Calculated properties

## tetragonal ordered ZnSe$_{0.5}$S$_{0.5}$ (P$\bar{4}$m2), +1% biaxial strain parallel to (001)
PBEsol results
lattice constant a: 3.927 Å
lattice constant c: 5.430 Å
density: 4.795 g/cm³
mean distance to the nearest neighbour: 2.367 Å
shortest distance from Se to its first shell of neighbours: 2.429 Å
longest distance from Se to its first shell of neighbours: 2.429 Å

## 413 MAX phase Ti$_4$AlN$_3$, +1% biaxial strain parallel to (0001)
PBEsol results
lattice constant a: 2.994 Å
lattice constant c: 23.12 Å
density: 4.821 g/cm³
mean distance to the nearest neighbour: 2.173 Å
shortest distance from Ti to its first shell of neighbours: 2.058 Å
longest distance from Ti to its first shell of neighbours: 2.127 Å
expt.: unstrained Ti4AlN3 (413 MAX phase, P63/mmc): density 4.7 g/cm³; unstrained Ti4AlN3 (P63/mmc): a = 2.99, c = 23.37 Å

## trigonal GdCrTeO$_6$ (P$\bar{3}$1c)
PBE+U results
lattice constant a: 5.206 Å
lattice constant c: 9.995 Å

## orthorhombic ordered Ga$_{0.75}$Al$_{0.25}$P$_{0.75}$As$_{0.25}$ (Amm2)
PBE results
lattice constant a: 3.935 Å
lattice constant b: 7.872 Å
lattice constant c: 11.13 Å
density: 3.892 g/cm³
mean distance to the nearest neighbour: 2.394 Å